Simulation summary

Task: estimate the vdW-DF2 result for trimethyl(methylcyclopentadienyl)platinum on clean tungsten (110) (coverage 0.88 per nm², intact) (remark: partly dissociated, with a bond stretched by over 18%; at best metastable, as a reacted form is lower in r2SCAN+rVV10).
Answer: shortest bond from adsorbate Pt to surface W 2.67 Å